Calculated properties

La3PtPd8 (R-3m) by PET-OMAD-S (machine-learned potential) -> stiffness matrix element C44 37.18 GPa, Poisson's ratio (Hill) 0.365, polycrystalline P-wave velocity 4.061 km/s, isotropic aggregate V_S 1.873 km/s, Θ_D (elastic) 236.2 K
GaBP2 (P-4m2) by MACE-MPA-0 (machine-learned potential) -> stiffness matrix element C44 68.06 GPa, Poisson's ratio (Hill) 0.278, Vickers hardness predicted by an empirical model 7.591 GPa, polycrystalline P-wave velocity 6.559 km/s, isotropic aggregate V_S 3.638 km/s, Θ_D (elastic) 483.1 K
Mg5ZnSTe5 (No. 156) by PET-OMat-S+D3(BJ) (machine-learned potential) -> stiffness matrix element C44 10.16 GPa, Poisson's ratio (Hill) 0.365, polycrystalline P-wave velocity 3.809 km/s, isotropic aggregate V_S 1.754 km/s, Θ_D (elastic) 188.9 K
Sc3Sb2Bi (No. 194) by MACE-MPA-0 (machine-learned potential) -> stiffness matrix element C44 53.05 GPa, Poisson's ratio (Hill) 0.256, polycrystalline P-wave velocity 4.273 km/s, isotropic aggregate V_S 2.446 km/s, Θ_D (elastic) 272.3 K
SrY4Ag5 (No. 123) by PET-OMat-S (machine-learned potential) -> stiffness matrix element C44 25.09 GPa, Poisson's ratio (Hill) 0.307, polycrystalline P-wave velocity 3.648 km/s, isotropic aggregate V_S 1.924 km/s, Θ_D (elastic) 218.1 K
V3MoC4 (No. 123) by MACE-MPA-0 (machine-learned potential) -> stiffness matrix element C44 134.4 GPa, Poisson's ratio (Hill) 0.271, polycrystalline P-wave velocity 9.302 km/s, isotropic aggregate V_S 5.214 km/s, Θ_D (elastic) 818.2 K
Mn2CoPtNi2 (No. 99) by DFT (LDA) -> stiffness matrix element C44 127.3 GPa, largest on-site spin moment 2.739 μB, magnetocrystalline anisotropy energy (positive for an easy axis) -0.137 meV atom⁻¹, E_MCA/V (easy axis positive) -1.934 MJ/m³, μ_orb of the most magnetic element 0.008 μB
InAlPSb (No. 156) by DFT-PBEsol -> stiffness matrix element C44 22.36 GPa, Poisson's ratio (Hill) 0.291, Vickers hardness predicted by an empirical model 4.297 GPa, polycrystalline P-wave velocity 4.638 km/s, isotropic aggregate V_S 2.517 km/s, Θ_D (elastic) 277.9 K